Calculated properties

low-density a-InGaZnO4 (ρ = 5.24 g/cm³), O atom (bonded to 1 In and 2 Zn; 2.81 Å from the defect) at an O vacancy (charge 0; the missing O was bonded to 2 Ga and 1 Zn; nearest metals Ga at 1.7 Å, Ga at 1.8 Å, Zn at 1.9 Å, Zn at 2.9 Å and Zn at 3.6 Å)
functional: HSE06 on r²SCAN geometries
remark: such values missed their lab check; a learned potential made the glass
¹⁷O quadrupolar coupling constant C_Q: 5.19 MHz